Calculated properties

optB86b-vdW on r2SCAN geometries predicts that tantalum impurity atoms dissolved in Mo3Al (space group Pm-3n, #223) (chemical potentials bounded by the elemental phases or spontaneous vacancy formation, competing compounds not considered) (remark: the same calculation in r2SCAN missed its lab check; this route is in doubt) has a Mo-rich equilibrium activation enthalpy of diffusion via V_Mo, with its most stable site as the zero of energy of 6.60 eV and an activation energy for Mo-vacancy-mediated diffusion at equilibrium under Al-rich conditions, referenced to the most stable site of 6.30 eV. PBEsol on r2SCAN geometries gives palladium impurity atoms dissolved in Mo2C (dimolybdenum carbide) (space group Pbcn, #60) (chemical potentials bounded by the elemental phases or spontaneous vacancy formation, competing compounds not considered) (remark: the same calculation in r2SCAN missed its lab check) a Mo-rich equilibrium activation enthalpy of diffusion via V_Mo, with its most stable site as the zero of energy of 5.45 eV and an activation energy for Mo-vacancy-mediated diffusion at equilibrium under C-rich conditions, referenced to the most stable site of 5.14 eV. optB86b-vdW on r2SCAN geometries gives zinc impurity atoms dissolved in Mo3Si (trimolybdenum silicide) (space group Pm-3n, #223) (chemical potentials bounded by the elemental phases or spontaneous vacancy formation, competing compounds not considered) (remark: the same calculation in r2SCAN missed its lab check; this route is in doubt) a Mo-rich equilibrium activation enthalpy of diffusion via V_Mo, with its most stable site as the zero of energy of 5.91 eV and an activation energy for Mo-vacancy-mediated diffusion at equilibrium under Si-rich conditions, referenced to the most stable site of 3.87 eV. DFT (r2SCAN) gives niobium impurity atoms dissolved in MoSi2 (molybdenum disilicide) (space group I4/mmm, #139) (chemical potentials bounded by the elemental phases or spontaneous vacancy formation, competing compounds not considered) (remark: this method missed its lab check; may not be converged with the cell's size; this route is in doubt) a Mo-rich equilibrium activation enthalpy of diffusion via V_Mo, with its most stable site as the zero of energy of 10.34 eV and an activation energy for Mo-vacancy-mediated diffusion at equilibrium under Si-rich conditions, referenced to the most stable site of 8.93 eV.